| Compound | Space group | Case | Theory | Remark | Conduction band minimum below the vacuum level [eV] | expt. |
|---|---|---|---|---|---|---|
| rhombohedral LaTlSSe | R3m | (112̄0)-oriented surface, d_slab = 6.4 Å | r²SCAN | - | 2.8 | - |
| cubic Sr₂AuSb | Fm3̄m | (110)-oriented surface, d_slab = 13.7 Å | r²SCAN | - | 2.7 | - |
| anti-CdCl2-type cesium oxide | R3̄m | (112̄0)-oriented surface, d_slab = 8.3 Å | PBE0@PBE | - | 0.9 | Cs2O (R-3m): electron affinity = 0.6 eV (n-type) |
| orthorhombic GaSBr | Pmn2₁ | 2D form, 1L | r²SCAN+D3(BJ) | - | 4.0 | - |
| stibnite (antimony trisulfide) | - | 2D form, 1L | rev-vdW-DF2 | - | 4.5 | - |
| monoclinic Ag₂HgGeSe₃Te | Cm | (010)-oriented surface, d_slab = 8.4 Å | r²SCAN | - | 4.4 | - |
| beta-RbCrCl3 | C2/m | (100) surface, 12.0 Å film | SOGGA | not the ground state | 3.1 | - |
| orthorhombic PbClBr | Pnma | (001)-oriented surface, d_slab = 13.7 Å | r²SCAN | - | 3.6 | - |
| Cs4RuO4 | I4/m | (001) surface, 11.8 Å film | HSE | not the ground state | 0.9 | - |
| orthorhombic VOF₂ (vanadium oxydifluoride) | Imm2 | 2D form, 3-layer slab | rev-vdW-DF2 | - | 6.2 | - |
| monoclinic ScSbO₄ | P2₁/c | (001)-oriented surface, d_slab = 13.2 Å | HSE | - | 4.0 | - |
| monoclinic Sr₃Si₂As₄ | C2/c | (001)-oriented surface, d_slab = 12.4 Å | mBEEF | - | 2.9 | - |
| hexagonal Fr₃OI | P6₃/mmc | (101̄0)-oriented surface, d_slab = 7.0 Å | r²SCAN | - | 1.4 | - |
| monoclinic TiMo₂S₃Se₃ | Cm | 2D form, 1L | rMS-RPBEl | doubtful | 5.4 | - |
| MgZn4S3Te2 | R3m | (11-20) surface, 4.0 Å film | OFR2 | - | 3.0 | - |
| monoclinic ScOI (scandium oxyiodide) | C2/m | 2D form, 1L | HSE06+D3 | - | 3.2 | - |